Simulation summary

formula, space group, functional, result
Ca12Ag6In, Im-3, r2SCAN, nearest-neighbour Ag–Ag distance 2.74 Å; Ca–Ag nearest-neighbor distance 2.96 Å; Ca–In nearest-neighbor distance 3.62 Å
Ba3In2Se6, C2/c, r2SCAN+rVV10, In–Se nearest-neighbor distance 2.53 Å; Ba–Se nearest-neighbor distance 3.25 Å
Hf-Ni-Zn compound HfNi2Zn, "Fm-3m, no. 225", r2SCAN, Hf–Ni nearest-neighbor distance 2.60 Å; Ni–Zn nearest-neighbor distance 2.60 Å
strontium zirconium rhodium antimonide (Sr2ZrRh4Sb3), "P-4m2, no. 115", r2SCAN, Rh–Sb nearest-neighbor distance 2.64 Å; Zr–Rh nearest-neighbor distance 2.69 Å; Sr–Sb nearest-neighbor distance 3.36 Å
cesium mercury zinc bromide (Cs2HgZn2Br6), "P-1, no. 2", r2SCAN+rVV10, Zn–Br nearest-neighbor distance 2.36 Å; Cs–Br nearest-neighbor distance 3.58 Å; Hg–Zn nearest-neighbor distance 3.58 Å
CaZrFe2Si2C, "Cm, no. 8", r2SCAN, Fe–C nearest-neighbor distance 1.79 Å; Fe–Si nearest-neighbor distance 2.26 Å; Zr–C nearest-neighbor distance 2.40 Å; Ca–C nearest-neighbor distance 2.62 Å
ZnSbF5, "C2/c, no. 15", r2SCAN, Zn–F nearest-neighbor distance 1.96 Å; Sb–F nearest-neighbor distance 1.99 Å
barium silver selenide (BaAg2Se2), "Pnma, no. 62", r2SCAN+rVV10, Ag–Se nearest-neighbor distance 2.64 Å; Ba–Se nearest-neighbor distance 3.30 Å
CuMn5S8, F-43m, r2SCAN, Cu–S nearest-neighbor distance 2.29 Å; Mn–S nearest-neighbor distance 2.33 Å
plutonium tantalum oxide (PuTa3O10), "Fddd, no. 70", r2SCAN+U, Pu–O nearest-neighbor distance 1.82 Å; Ta–O nearest-neighbor distance 1.83 Å
potassium erbium bismuth sulfide (K3ErBi2S6), "C2/m, no. 12", r2SCAN+rVV10, Er–S nearest-neighbor distance 2.74 Å; Bi–S nearest-neighbor distance 2.83 Å; K–S nearest-neighbor distance 3.14 Å
MnPt3Zn, C2/c, r2SCAN, Pt–Zn nearest-neighbor distance 2.65 Å; Mn–Pt nearest-neighbor distance 2.66 Å
C7H9FN2O2, P-1, r2SCAN+rVV10, H–N nearest-neighbor distance 1.05 Å; C–H nearest-neighbor distance 1.08 Å; C–O nearest-neighbor distance 1.24 Å; C–N nearest-neighbor distance 1.30 Å; C–F nearest-neighbor distance 1.35 Å; nearest-neighbour C–C distance 1.37 Å
rubidium thallium fluoride (Rb4TlF5), "I4, no. 79", r2SCAN, Tl–F nearest-neighbor distance 2.42 Å; Rb–F nearest-neighbor distance 2.80 Å
Cu2HfTeSeS, C2/m, r2SCAN, Cu–S nearest-neighbor distance 2.31 Å; Hf–S nearest-neighbor distance 2.40 Å; Cu–Se nearest-neighbor distance 2.49 Å; Cu–Te nearest-neighbor distance 2.56 Å
cesium iridium germanide (CsIrGe), "P4/nmm, no. 129", r2SCAN+rVV10, Ir–Ge nearest-neighbor distance 2.45 Å; Cs–Ge nearest-neighbor distance 3.56 Å
Ti2CrB6, P6/mmm, r2SCAN, nearest-neighbour B–B distance 1.73 Å; Cr–B nearest-neighbor distance 2.35 Å; Ti–B nearest-neighbor distance 2.36 Å
Ir-Au-In compound IrAuIn3, "P2, no. 3", r2SCAN, Ir–In nearest-neighbor distance 2.65 Å; Au–In nearest-neighbor distance 2.77 Å
KHgAlF6, P-31c, r2SCAN, Al–F nearest-neighbor distance 1.82 Å; Hg–F nearest-neighbor distance 2.31 Å; K–F nearest-neighbor distance 2.66 Å
Na3(CO3)2, Pnnm, r2SCAN, C–O nearest-neighbor distance 1.28 Å; Na–O nearest-neighbor distance 2.30 Å
Ba2Te3O8, "C2/c, no. 15", r2SCAN+rVV10, Te–O nearest-neighbor distance 1.85 Å; Ba–O nearest-neighbor distance 2.60 Å
potassium magnesium indium chloride (KMgInCl6), "P-31c, no. 163", r2SCAN+rVV10, Mg–Cl nearest-neighbor distance 2.50 Å; In–Cl nearest-neighbor distance 2.53 Å; K–Cl nearest-neighbor distance 3.08 Å
lanthanum nickel tin phosphide (LaNi2SnP), "P4/nmm, no. 129", r2SCAN, Ni–P nearest-neighbor distance 2.31 Å; Ni–Sn nearest-neighbor distance 2.53 Å; La–Ni nearest-neighbor distance 3.09 Å
rubidium sodium plutonium chloride (RbNaPuCl6), "P-31c, no. 163", r2SCAN+U, Pu–Cl nearest-neighbor distance 2.61 Å; Na–Cl nearest-neighbor distance 2.80 Å; Rb–Cl nearest-neighbor distance 3.30 Å